Formula	Space group	System	Functional	Remark	Surface energy γ [J m⁻²]
CrN (110)	I4/m	15.9 Å film	LDA	doubtful: it includes the strain energy of another functional's geometry	1.65
BaRhTeO6	P312	(11-20) surface, 10.5 Å film	PBEsol	-	0.96
La2Sc2Ge2N (100)	I4/mmm	10.9 Å film	r²SCAN	-	1.37
MnNi3Ga2 (10-10)	P-3m1	3.5 Å film	HSE06	doubtful: it includes the strain energy of another functional's geometry	1.78